DFT results

formula & symmetry & case & theory & result \\
\hline
NiCo$_{4}$Sc$_{5}$ & #123 & +2.4% uniaxial strain parallel to [100] & HISS & volume 17 Å³/atom \\
WMoNaCs$_{3}$O$_{8}$ & #156 & +1% (0001) biaxial strain & GGA-PBEsol & lowest optical phonon at the zone centre (negative if imaginary) 22.77 cm⁻¹; mean electronic relative permittivity 2.866; long-wavelength refractive index (mean over directions) 1.693; birefringence (extraordinary less ordinary index) 0.041 \\
MoAgLiO$_{4}$ & #82 & - & r²SCAN & static permittivity 6 \\
ZnCdMgTe$_{3}$ & #8 & - & r²SCAN & mean electron mass 0.14 m_e \\
MgHfPtZn & F-43m & -1.5% biaxial strain in the (001) plane & r²SCAN & density of states within about 0.2 eV of the Fermi level 0.412 states/eV per atom; mean Fermi velocity 4.469 10⁵ m/s; energy relative to the unstrained cell 2.182 meV/atom; mean in-plane stress, positive in tension -1.543 GPa \\
NiZrSb & #186 & cell parameters taken from TiNiSb & r²SCAN & phonon-limited resistivity at 300 K 41 μΩ cm \\
Ga3Al2As4Sb & R3m & - & HSE & computed smallest direct gap 0.675 eV; hole mass (harmonic mean over directions) 0.191 m_e \\
Lu2InSe & R-3m & - & PET-MAD-S 1.6 (machine-learned potential) & elastic constant C44 51.74 GPa; Poisson's ratio (Hill average) 0.311; longitudinal speed of sound in a polycrystal 3.300 km/s; transverse speed of sound in a polycrystal 1.728 km/s; elastic Debye temperature 198.4 K \\